Ga4GeSb2Se (I-42m) / the study of doping limits (r2SCAN, against HSE06's band edges) / n-type doping limit below the conduction-band bottom: 0.36 eV / p-type doping limit above the valence-band top: 0.09 eV
ordered BeSiSb0.5P1.5 (C2) / the study of doping limits (r2SCAN, against HSE06's band edges) / n-type doping limit below the conduction-band bottom: 0.14 eV / p-type doping limit above the valence-band top: -0.10 eV
BaCuSF (P4/nmm) / the study of doping limits (r2SCAN+rVV10, against HSE06's band edges) / n-type doping limit below the conduction-band bottom: 1.82 eV / p-type doping limit above the valence-band top: -0.76 eV / higher doping limit: 1.82 eV
LiGe2N3 (Cmc21) / the study of doping limits (r2SCAN, against HSE06's band edges) / n-type doping limit below the conduction-band bottom: 0.49 eV / p-type doping limit above the valence-band top: 1.55 eV / lower doping limit: 0.49 eV
YZnPO (R-3m) / the study of doping limits (r2SCAN+rVV10, against HSE06's band edges) / n-type doping limit below the conduction-band bottom: 0.68 eV / p-type doping limit above the valence-band top: -0.75 eV / lower doping limit: -0.75 eV
Cu2In2TeS3 (C2) / the study of doping limits (r2SCAN+rVV10, against HSE06's band edges) / n-type doping limit below the conduction-band bottom: -0.09 eV / p-type doping limit above the valence-band top: -0.15 eV
ordered SrSe0.75S0.25 (R-3m) / the study of doping limits (r2SCAN+rVV10, against HSE06's band edges) / n-type doping limit below the conduction-band bottom: -1.42 eV / p-type doping limit above the valence-band top: -0.51 eV / lower doping limit: -1.42 eV
YIn(PO4)2 (I-4m2) / the study of doping limits (r2SCAN, against HSE06's band edges) / n-type doping limit below the conduction-band bottom: 0.22 eV / p-type doping limit above the valence-band top: 1.01 eV
brannerite-type ZnV2O6 (C2/m) / the study of doping limits (r2SCAN, against HSE06's band edges) / n-type doping limit below the conduction-band bottom: 0.68 eV / p-type doping limit above the valence-band top: 1.74 eV
calcium magnesium gold phosphide Ca3Mg2Au2P4 (P-3m1) / the study of doping limits (r2SCAN, against HSE06's band edges) / n-type doping limit below the conduction-band bottom: 0.059 eV
Ba4OF6 (P42/nmc) / the study of doping limits (r2SCAN, against HSE06's band edges) / n-type doping limit below the conduction-band bottom: 0.56 eV
barium gold arsenide BaAu2As4 (Fddd) / the study of doping limits (r2SCAN, against HSE06's band edges) / n-type doping limit below the conduction-band bottom: -0.31 eV / p-type doping limit above the valence-band top: -0.66 eV